Simulation summary

tetragonal (P42/nmc) ZrO2 with Ca on 3.12% of the cation sites and compensating vacancies on 1.56% of the O sites, clamped to the polar phase's (111) plane at +3% biaxial strain, in its own lowest orientation, one quasi-random Zr31CaO63 cell
functional: r²SCAN+rVV10
remark: the tetragonal cell is distorted, and is tetragonal only on average
Bader charge of Ca (average): 1.59 e
Bader charge of Zr (average): 2.69 e
Bader charge of O (average): -1.35 e